First-principles data

According to DFT (r2SCAN), cubic Y6AlGaN2 (No. 225) has a D(E) averaged from about 0.4 eV below to about 0.4 eV above EF of 0.374 states/eV per atom. At the PET-OMat-S (machine-learned potential) level, L-Mg2NF (under biaxial strain of +2% in the (110) plane) shows an E_strain of 6.515 meV atom⁻¹ and a mean biaxial stress (tension positive) of 4.492 GPa. According to hybrid DFT (HSE06), cubic PtSi2 (No. 225) (remark: doubtful) has an average electron speed at the Fermi level of 7.891 10⁵ m/s. According to PET-OMat-S (machine-learned potential), orthorhombic HfZr2In9 (No. 69) has a volume of 22.8 Å^3/atom. At the DFT (PBEsol) level, tetragonal Zr3V2Zn (No. 123) (in the Zr3Ti2Zn lattice) shows a D(E) averaged from about 0.2 eV below to about 0.2 eV above EF of 1.522 states/eV per atom. At the PBEsol+DMFT level, cubic ScCo2Al (No. 225) shows a calculated band gap of 0.00 eV. At the optB86b-vdW level, tetragonal WMoN (No. 129) shows a volume of 11.9 Å^3/atom. At the hybrid DFT (HSE06) level, orthorhombic Ta5MoN6 (No. 44) shows a D(E) averaged from about 0.4 eV below to about 0.4 eV above EF of 0.202 states/eV per atom. At the PET-OMAD-S+D3(BJ) (machine-learned potential) level, tetragonal KGaGeSe4 (No. 82) shows a ΔEf of -0.58 eV atom⁻¹. According to r2SCAN+rVV10, Mg6In2N (P4/mmm) has a volume of 18.9 Å^3/atom. At the optB88-vdW level, tetragonal PbSnS2 (No. 123) shows a lowest q = 0 optical phonon frequency ν_opt (minus sign if imaginary) of -89.23 1/cm. At the AM05 level, LiYNiSi (F-43m) shows an electron effective mass m* of 0.74 m₀.